Calculated properties

tetragonal ordered ZnInSe1.5S0.5 (space group P4/mmm) / PET-OMat-S (machine-learned potential) (remark: doubtful: the cell and its end members may not have kept one structure) / mixing enthalpy with respect to Pm-3m In4Se3S and Pm-3m Zn4Se3S: 7.604 meV per atom